First-principles data

r²SCAN run on MgFeIr₂ (P4/mmm, tetragonal), substitutional manganese on the iron site (Mn_Fe), 1 of 8 replaced (remark: doubtful: it relaxed to a cell whose proportions differ from the given one's by over 8%) finished: average DOS within approximately ±0.4 eV of the Fermi level = 0.729 states/eV per atom, spin polarisation in the vicinity of the Fermi level = -4.65 %, total spin moment m_s of the cell = 1.414 μ_B, highest spin magnetic moment among all atomic sites = 3.203 μ_B
r2SCAN+rVV10 run on NiTi (010) (Pnma, orthorhombic), 4.1 Å slab finished: specific surface energy = 2.49 J/m²
r²SCAN run on ScVCr2O6 (R3), Mg substituting for Cr (site 1 of 2), 1 in 8 (remark: doubtful) finished: energy of substitution = -0.97 eV
HSE12s run on TiNiGe, (110)-oriented slab, around 8 Å in thickness, indices relative to the ordered structure's axes, outermost Ge exchanged for Si finished: E_vac − E_VBM = 4.13 eV
rVV10 run on InAlS₃ (Cmc2₁, orthorhombic), two-dimensional crystal, 2 layers thick finished: EA = 5.15 eV
HSE06 run on ordered In₀.₂₅Ga₀.₂₅Al₀.₅N (I-42m, tetragonal), neutral gallium vacancy defect (Vac_Ga), 32-atom supercell (remark: doubtful) finished: theoretical largest E_g near the Fermi energy = 0.632 eV
DD-RSH-CAM run on ordered In₀.₅Ga₀.₃₇₅Al₀.₁₂₅P (Pm, monoclinic), neutral gallium vacancy defect (Vac_Ga) (site 2 of 3), 32-atom supercell finished: theoretical energy of the lowest unoccupied state relative to the highest occupied state = 0.000 eV
MACE-MPA-0 (machine-learned potential) run on Pd₇SnP₂Te₂ (I4/mmm, tetragonal), substitutional arsenic on the tellurium site (As_Te), 1 of 4 replaced finished: energy of substitution = 0.70 eV
r²SCAN run on Pt₄AuSn (001) (P2₁/m, monoclinic), 6.9 Å slab finished: specific surface energy = 1.09 J/m²
HSE06 run on orthorhombic perovskite CaTiO₃, substitutional phosphorus on the oxygen site (P_O) (5-fold site), 1 of 24 replaced finished: lattice parameter a = 5.619 Å, b-axis length = 7.572 Å, c-axis length = 5.496 Å, average distance from the dopant site to its 2 nearest neighbors = 2.315 Å, atomic volume change ΔΩ/Ω_0 = 5.531 %
MACE-MPA-0 (machine-learned potential) run on LaCo₂SiP (I4mm, tetragonal) finished: Voigt–Reuss–Hill shear modulus = 64.64 GPa, E_Hill = 163.4 GPa, elastic stiffness constant C11 = 237.5 GPa, elastic stiffness constant C12 = 72.85 GPa, elastic stiffness constant C13 = 90.92 GPa, elastic stiffness constant C33 = 115.6 GPa
LDA run on Hf2S2SeTe (P1), P substituting for S (site 2 of 4), 1 in 8 finished: average DOS within approximately ±0.4 eV of the Fermi level = 0.230 states/eV per atom
HSE06 run on kotulskite (PdTe), substitutional phosphorus on the tellurium site (P_Te), 1 of 16 replaced finished: energy of substitution = 0.74 eV
HSE06 run on InAl3As2Sb2 (R3m) finished: theoretical band gap = 1.08 eV
PBEsol run on GaSi₃C₃N (Pm, monoclinic) finished: θ_D from the mean sound velocity = 952.9 K
LDA run on BaCaCdAs₂ (100) (Cmc2₁, orthorhombic), 8.8 Å slab (remark: doubtful: it includes the strain energy of another functional's geometry) finished: specific surface energy = 0.90 J/m²